Calculated properties

compound & method & interface energy [J/m²] \\
\hline
LaGa2 on SiGe(001) & DFT (r2SCAN) & 0.42 \\
Be5Au on top of BAs(110) & DFT (r2SCAN) & 1.18 \\